Calculated properties

[GGA-PBEsol] tetragonal ZrHg2Sb [I-4m2, No. 119], (001) plane strained biaxially by -2.4%: volume = 21 Å3/atom
[MACE-MPA-0 (machine-learned potential)] monoclinic ThZrTiO6 [Cm, No. 8], uniaxial [100] strain of -0.8%: volume = 14 Å3/atom